Calculated properties

formula & space group & system & measured & method & ionization potential [eV] \\
\hline
tetragonal MgCd4Se2Te3 & I-4m2, tetragonal & (1 0 0) surface plane, film 4.5 angstroms in thickness & - & DFT-r2SCAN & 5.59 \\
InSb (indium monoantimonide) & - & (1 1 0) surface plane, film 9.2 angstroms in thickness & ionisation energy 4.77 eV (single crystal, (110) face, photoelectric threshold) & DFT-HSE06 & 4.93 \\
tetragonal ZnO (zinc monoxide) & P4_2/mnm, tetragonal & (1 1 0) surface plane, film 5.9 angstroms in thickness & ZnO (P63mc): ionisation energy 8 eV (approximate) & HSE06@PBE & 7.86 \\
orthorhombic PbSn3O8 & Cmmm, orthorhombic & (1 0 0) surface plane, film 6.8 angstroms in thickness & - & DFT-PBEsol & 7.73 \\